With GGA-PBEsol, we obtain for Au₄PbBi (F-43m, no. 216) (under biaxial strain of +1.6% in the (001) plane) an electronic DOS in a window of about ±0.2 eV centered on the Fermi energy of 0.362 states/eV per atom.

With r²SCAN, we obtain for Pt₂Ni₂Ga₃Al₃ (Pm, no. 6) (biaxially strained by +3% in the (001) plane, cell otherwise fixed) an electronic DOS in a window of about ±0.2 eV centered on the Fermi energy of 0.219 states/eV per atom.